Calculated properties

Formula; Space group; Case; Functional; Formation energy [eV]
Hf10Ga6C; P-31m; neutral Ga interstitial, 34-atom cell, from the pure elements; GGA-PBEsol; 0.57